Computed values

| Formula | Space group | Case | Method | Remark | Result |
|---|---|---|---|---|---|
| In2TeS | Pmn21 | +1.2% uniaxial strain along [001] | r²SCAN | doubtful: the k-points may have missed a band edge, or a crossing of bands | calculated E_gap 0.83 eV |
| FeB | Cmcm, #63 | strained +2.25% in shear between [100] and [001] | PBEsol+DMFT | - | largest screened d-shell local moment in the paramagnetic phase 0.980 Bohr magnetons; largest instantaneous d-electron local moment 1.925 Bohr magnetons; ratio of the quasiparticle effective mass to the band mass 2.742 |
| Rb2SnCl2Br4 | C2/m, #12 | - | GGA-PBEsol | - | mean high-frequency relative permittivity 3.362; isotropically averaged refractive index n(λ → ∞) 1.833 |
| In5Al2As4P3 | R3m | +4.5% shear strain between [1-100] and [0001] | PET-MAD-S 1.6 (machine-learned potential) | - | energy difference ΔE with respect to the unstrained lattice 4.711 meV/atom; τ_shear 1.286 GPa |
| Sc6RuP2 | P-62m, #189 | - | HSE | - | calculated E_gap 0.00 eV |
| Ti3Pd5 | P4/mmm, #123 | (110) biaxial strain, ε = -1.6% | r²SCAN | - | minimum optical phonon frequency ω_min at the Γ point (imaginary modes negative) 60.42 cm-1 |
| Pd3In | Pm-3m, #221 | ε_[001] = +2%, uniaxial | optB88-vdW | - | calculated E_gap 0.00 eV |
| Ta3Mo3Pt2 | R32, #155 | - | PBEsol+DMFT | - | largest screened d-shell local moment in the paramagnetic phase 0.163 Bohr magnetons; largest instantaneous d-electron local moment 1.762 Bohr magnetons; ratio of the quasiparticle effective mass to the band mass 1.082 |